Simulation summary

SrCsI2Cl (Pm, No. 6) was studied in PBEsol (remark: doubtful), where its hole effective mass (harmonic mean over directions) equals 1.329 m₀. Within vdW-DF-C09, Cd6Se3TeS2 (Cm, No. 8) is found to have a hole effective mass (harmonic mean over directions) of 0.200 m₀. Al3GaInAs5 (Imm2, No. 44) was studied in PBEsol+D3(BJ), where its hole effective mass (harmonic mean over directions) equals 0.173 m₀. Ge2SeTe (Cm) was studied in PBEsol (remark: doubtful), where its hole effective mass (harmonic mean over directions) equals 0.075 m₀. Within GLLB-SC, a sheet of YInSSe2 (R3m) (3 layers) is found to have a hole effective mass (harmonic mean over directions) of 0.700 m₀. Within r2SCAN, Al3ScO6 (Cm, No. 8) is found to have a hole effective mass (harmonic mean over directions) of 2.232 m₀. Within PBEsol, Zn4Be2TeS2Se3 (Cm, No. 8) (remark: doubtful) is found to have a hole effective mass (harmonic mean over directions) of 0.325 m₀. Within rVV10, Sn2GeSiO8 (P2/m, No. 10) is found to have a hole effective mass (harmonic mean over directions) of 1.446 m₀. 4H-SnS2 (P63mc) was studied in PBE+D3(BJ), where its hole effective mass (harmonic mean over directions) equals 0.911 m₀. ordered SnSe0.375S0.625 (Cm, No. 8) was studied in LDA, where its hole effective mass (harmonic mean over directions) equals 0.336 m₀. Within PBE, Al6Sb5As (P31m, No. 157) is found to have a hole effective mass (harmonic mean over directions) of 0.225 m₀. Within PBEsol, Al6AsP2Sb3 (Pmm2) (remark: doubtful: the gap is so narrow that the bands may be inverted) is found to have a hole effective mass (harmonic mean over directions) of 0.292 m₀. ordered AlP0.2As0.8 (R3m, No. 160) was studied in PBE, where its hole effective mass (harmonic mean over directions) equals 0.260 m₀, its VRH shear modulus G equals 41.20 GPa, its E_Hill equals 103.4 GPa, its stiffness matrix element C11 equals 132.6 GPa and its stiffness matrix element C12 equals 42.98 GPa. A freestanding sheet of PtSnS2Se2 (C2/m, No. 12) (1-layer-thick film) was studied in PBE+D3(BJ), where its hole effective mass (harmonic mean over directions) equals 0.383 m₀. A sheet of CuI (P3m1) (4 layers) was studied in PBE+D3(BJ), where its hole effective mass (harmonic mean over directions) equals 0.495 m₀. Within LDA, Nb3TaLi2Na2O12 (R3, No. 146) is found to have a hole effective mass (harmonic mean over directions) of 2.429 m₀, a VRH shear modulus G of 70.79 GPa, an E_Hill of 177.8 GPa, a stiffness matrix element C11 of 217.3 GPa, a stiffness matrix element C12 of 60.30 GPa and a stiffness matrix element C13 of 76.55 GPa.